DFT results

Ta3NbC4 (P-6m2), neutral Ta vacancy (site 2 of 2), 32-atom cell, from the pure elements; DFT (r2SCAN); E_f 4.03 eV
NbGe2 (P3212), neutral Ge vacancy, 27-atom cell, Nb-rich; PET-MAD-S 1.6 (machine-learned potential); E_f 0.62 eV
BaSrGe2O6 (P4/mmm), neutral Ge-on-Sr antisite, 40-atom cell, from the pure elements; DFT-PBE (remark: doubtful: it includes the strain energy of another functional's geometry); E_f 5.67 eV
MoS8TaW2 (P-6m2), V_W^{×}, pure-element reservoirs, 36-atom supercell; DFT (LDA) (remark: doubtful: it includes the strain energy of another functional's geometry); E_f 6.64 eV
Al2NbRu4Ti (R-3m), V_Al^{×}, pure-element reservoirs, 32-atom supercell; MACE-MPA-0 (machine-learned potential); E_f 4.36 eV
silicon, V_Si^{×}, pure-element reservoirs, 54-atom supercell; SCC-DFTB (tight binding); E_f 4.18 eV [measured: Si (Fd-3m): vacancy formation energy = 3.85 eV (neutral vacancy)]
S2Se4Zr3 (P-3m1), V_Zr^{×} (next to 6 Se), pure-element reservoirs, 36-atom supercell; PBE+D3(BJ); E_f 7.12 eV
ScZr (P3m1), V_Zr^{×} (site 5 of 5), 40-atom supercell, Sc-rich conditions; PET-OMat-S (machine-learned potential); E_f 2.01 eV
GeSi4C (P3m1), neutral Si vacancy (site 4 of 4), 24-atom cell, from the pure elements; DFT-PBE (remark: doubtful: it includes the strain energy of another functional's geometry); E_f 1.14 eV
Mg2N4SiSn (I-4), Mg_i^{×}, pure-element reservoirs, 32-atom supercell; DFT (LDA); E_f 4.18 eV
CGe3 (P3m1), Ge_i^{×}, 32-atom supercell, Ge-rich conditions; DFT (LDA) (remark: doubtful: it includes the strain energy of another functional's geometry); E_f 2.55 eV
BaGaLaO4 (I4mm), V_Ga^{×}, pure-element reservoirs, 35-atom supercell; SevenNet-0 (machine-learned potential); E_f 6.52 eV
Sn3Se2Te (Immm), neutral Sn vacancy (site 2 of 2), 30-atom cell, from the pure elements; DFT-PBEsol (remark: doubtful: it includes the strain energy of another functional's geometry); E_f 0.81 eV
Al3GaO6 (R3), V_Ga^{×}, pure-element reservoirs, 40-atom supercell; PBEsol+D3 (remark: doubtful: it includes the strain energy of another functional's geometry); E_f 9.32 eV
MoN3Nb2 (Cmcm), C_i^{×}, pure-element reservoirs, 36-atom supercell; PET-OMat-S (machine-learned potential); E_f 4.43 eV
Al5GaN6 (P31m), Ga_Al^{×} (site 1 of 2), pure-element reservoirs, 36-atom supercell; vdW-DF-cx (remark: doubtful: it includes the strain energy of another functional's geometry); E_f 1.92 eV
N8Nb5Ta3 (Pm), V_N^{×} (site 3 of 4), pure-element reservoirs, 32-atom supercell; DFT-PBEsol; E_f 3.05 eV
IrNbTa2 (Fm-3m), V_Ta^{×}, pure-element reservoirs, 32-atom supercell; PET-MAD-S 1.6 (machine-learned potential); E_f 2.35 eV
NbSSe3Ta (P3m1), V_Se^{×} (site 1 of 6), pure-element reservoirs, 36-atom supercell; PET-MAD-S 1.6 (machine-learned potential) (remark: doubtful: it includes the strain energy of another functional's geometry); E_f 2.92 eV
Si2GeN4 (P21/m), neutral N vacancy (site 4 of 4), 28-atom cell, from the pure elements; DFT (LDA); E_f 5.74 eV
FeH6Sr2 (Fm-3m), Fe_i^{×}, pure-element reservoirs, 36-atom supercell; DFT (r2SCAN); E_f 2.72 eV
MgTiO3 (P-1), neutral O vacancy (site 2 of 3), 30-atom cell, from the pure elements; DFT (LDA) (remark: doubtful: it includes the strain energy of another functional's geometry); E_f 6.80 eV
HfSSe (P3m1), neutral Se-on-S antisite, 27-atom cell, from the pure elements; optB86b-vdW (remark: doubtful: it includes the strain energy of another functional's geometry); E_f 0.64 eV
Y2TaNbO8 (C2), neutral O vacancy (site 1 of 4), 24-atom cell, from the pure elements; DFT-PBEsol; E_f 5.89 eV
PtSSe3Sn (P3m1), Sn_Pt^{×}, pure-element reservoirs, 24-atom supercell; vdW-DF-cx (remark: doubtful: it includes the strain energy of another functional's geometry); E_f -0.27 eV
Al2GaN3 (R3), V_Al^{×} (site 1 of 2), pure-element reservoirs, 48-atom supercell; PET-OMat-S (machine-learned potential); E_f 9.32 eV
As3GaIn2 (P3m1), V_As^{×} (next to 3 Ga and 1 In), pure-element reservoirs, 24-atom supercell; DFT (LDA) (remark: doubtful: it includes the strain energy of another functional's geometry); E_f 2.73 eV
InN (F-43m), neutral Cu interstitial, 32-atom cell, N-rich; DFT (r2SCAN) (remark: doubtful); E_f 2.56 eV
MgTe2Zn (Pmn2_1), Zn_Te^{×} (next to 3 Mg and 1 Zn), pure-element reservoirs, 32-atom supercell; PBE+D3 (remark: doubtful: it includes the strain energy of another functional's geometry); E_f 3.85 eV
MgZn3O4 (Pm-3m), neutral O vacancy (next to 6 Zn), 32-atom cell, from the pure elements; DFT (r2SCAN) (remark: doubtful: it includes the strain energy of another functional's geometry); E_f 4.72 eV
MnS (R-3m), neutral S vacancy, 28-atom cell, Mn-rich; DFT-PBEsol; E_f 2.01 eV
HfS8Sn3 (R-3m), V_S^{×} (next to 1 Hf and 2 Sn), pure-element reservoirs, 24-atom supercell; DFT (r2SCAN) (remark: doubtful: it includes the strain energy of another functional's geometry); E_f 1.72 eV